Computed values

formula & system & method & remark & change in adsorption energy from the clean surface (positive if weaker) [eV] \\
\hline
O-precovered Mo(110) (9.1 O per nm²) with adsorbed Mo(CH2CHCHCH2)3 & surface cell area 1.75 nm² & rev-vdW-DF2 & this method missed its lab check on clean surfaces; an adsorbed state may be short-lived & 4.04 \\